hydroxylated (0001) slab of wurtzite ZnO (bridging OH: 5.6 nm⁻²), C atom (bonded to H, 2 C and Hf) of intact adsorbed HfCp(NMe2)3, 0.92 nm⁻² coverage by HSE06 ΔSCF on r2SCAN+rVV10 geometries (remark: its lab check passed, but had no case like this; the slab has an unscreened polarization field; partly dissociated, with a bond stretched by over 18%; the slab's own field lowers the top's lines by roughly 0.2 eV against the substrate's; a bond of the surface opens) → core-level C 1s binding energy (from the vacuum level of the adsorbate-free surface, calibrated to one measured line) 286.26 eV
β-Si3N4(0001) slab terminated by 6.0 NH2 and 6.0 NH per square nanometer of surface, C atom (in a molecule with no bond to the surface; bonded to O and Co; one of 6 alike) of intact adsorbed dicobalt hexacarbonyl tert-butylacetylene, 0.67 nm⁻² coverage by HSE06 ΔSCF on r2SCAN+rVV10 geometries (remark: its lab check passed, but had no case like this; less sure, as electrons probably drifted into a level that the hole pulls down) → core-level C 1s binding energy (from the vacuum level of the adsorbate-free surface, calibrated to one measured line) 292.62 eV